With r2SCAN, we obtain for monoclinic VTaNbC3 in No. 12 (ordered, space group C2/m, 56% unlike pairs) a volume of 10.5 Å³ per atom.